DFT results

| Compound | Space group | Case | Functional | Result |
|---|---|---|---|---|
| KLuSTe | R3m | on the lattice of KLaSTe | GGA-PBE | mean distance to the closest neighbouring atom 3.086 Å; average Lu-site bond length (6 nearest neighbors) 2.993 Å |
| SnGeS4 | I-4 | +2.4% uniaxial strain along [100], other dimensions held | GGA-PBEsol | mean distance to the closest neighbouring atom 2.257 Å; shortest S–neighbor distance in the first coordination shell 2.223 Å; d_max from S to its first coordination shell 2.423 Å |
| PdNi3 | C2/m | under uniaxial strain of +2.4% in the [001] direction, other dimensions fixed | GGA-PBE | mean distance to the closest neighbouring atom 2.519 Å; shortest Pd–neighbor distance in the first coordination shell 2.565 Å; d_max from Pd to its first coordination shell 2.749 Å |
| WMoS2Te2 | P-6m2 | +1% biaxial strain in the (10-10) plane, other dimensions held | rev-vdW-DF2 | mean distance to the closest neighbouring atom 2.583 Å; shortest W–neighbor distance in the first coordination shell 2.714 Å; d_max from W to its first coordination shell 2.719 Å |
| Cu2InAl3 | Fmm2 | +2.25% [001]/[010] shear strain | GGA-PBEsol | mean distance to the closest neighbouring atom 2.565 Å; shortest In–neighbor distance in the first coordination shell 2.680 Å; d_max from In to its first coordination shell 3.401 Å |
| Zr3Si3N8 | Imm2 | at the lattice parameters of Ge3Si3N8 | GGA-PBE | mean distance to the closest neighbouring atom 1.797 Å; avg. 1NN shell distance (Zr site) 2.029 Å |
| SnS | Fm-3m | at the lattice parameters of SnSe | GGA-PBEsol | mean distance to the closest neighbouring atom 2.970 Å; average S-site bond length (6 nearest neighbors) 2.970 Å |
| Ca2CdSnS4 | P4/mmm | at the lattice parameters of Ca2CdZnS4 | GGA-PBE | mean distance to the closest neighbouring atom 2.772 Å; average Sn-site bond length (6 nearest neighbors) 2.773 Å |
| MoSSe | - | sheet | GGA-PBE | mean distance to the closest neighbouring atom 2.472 Å; distance between the outermost atomic planes 3.334 Å; a 3.220 Å; average Mo-site bond length (6 nearest neighbors) 2.499 Å |
| AlSn | P-6m2 | -4.5% uniaxial strain along [0001], other dimensions held | GGA-PBE | mean distance to the closest neighbouring atom 2.904 Å; shortest Al–neighbor distance in the first coordination shell 2.904 Å; d_max from Al to its first coordination shell 3.074 Å |
| HgSnCO | R3m | +1.8% [1-100]/[0001] shear strain | GGA-PBE | mean distance to the closest neighbouring atom 2.109 Å; shortest Hg–neighbor distance in the first coordination shell 2.184 Å |
| TaNb7C8 | P2/m | at the lattice parameters of TaNb7N8 | GGA-PBEsol | mean distance to the closest neighbouring atom 2.185 Å; average C-site bond length (6 nearest neighbors) 2.190 Å |